| crystal | space group | method | result |
|---|---|---|---|
| C15H10ClNO | P-1 | r2SCAN+rVV10 | nearest neighbours (C–H) 1.08 Å; nearest neighbours (C–N) 1.32 Å; nearest neighbours (C–O) 1.35 Å; nearest neighbours (C–C) 1.36 Å; nearest neighbours (C–Cl) 1.74 Å |
| Cs3(NH3)4H3 | I-43d | DFT (r2SCAN) | calculated band gap 4.5 eV |